First-principles data

At the r²SCAN level, Si: silicon with 1 B, 1 N and 2 H added, and 1 Si removed, structure dc87a0 shows an energy relative to the starting structure of -3.44 eV. According to PBEsol, HfO2: polar orthorhombic HfO2 with 1 O and 2 Ti added, and 2 Hf removed, in charge state −2, structure 9d5b8e has an energy relative to the starting structure of -0.21 eV. At the PBEsol level, AlN: AlN with 1 C, 2 Sc and 1 H added, and 2 Al and 1 N removed, in charge state +1, structure 220cf9 shows an energy relative to the starting structure of -1.02 eV. According to PBEsol, SiC: 4H-SiC with 1 N and 1 H added, structure fb60a1 has an energy relative to the starting structure of -0.95 eV. According to PBEsol, ZrO2: monoclinic ZrO2 with 1 C and 2 Y added, and 2 Zr removed, structure 95ed57 has an energy relative to the starting structure of -0.66 eV. According to PBEsol, Ge: germanium with 2 C added and 3 Ge removed, structure e72801 has an energy relative to the starting structure of 0.35 eV. According to PBEsol, SiO2: α-quartz with 1 C, 2 O and 1 H added, and 1 Si removed, in charge state +1, structure 526f69 has an energy relative to the starting structure of -0.44 eV. At the PBEsol level, Cu: the Cu(100) surface with 1 O and 1 H added, structure deb521 shows an energy relative to the starting structure of -0.19 eV. At the PBEsol level, GaN: GaN with 1 Al and 2 H added, and 1 Ga removed, in charge state +2, structure df577a shows an energy relative to the starting structure of 0.01 eV.